DFT results

thermal atomic layer deposition of Ir by sequential exposure of Ir(111) to (η⁵-C₅H₅)Ir(η⁴-C₄H₆) and H2, doses: 10 Pa for 2 s then 100 Pa for 10 s, with 5 s purges
functional: a mean-field microkinetic model on rev-vdW-DF2 (worse than guessing on published processes)
remark: this model missed its lab check; the model has no sink for the precursor's carbon, so any that stays limits growth; no growth of Ir, with solid C favoured; that may be false, as this functional puts deposition too far uphill
net Ir loading per cycle at T = 200 °C: 0.00 atoms/nm²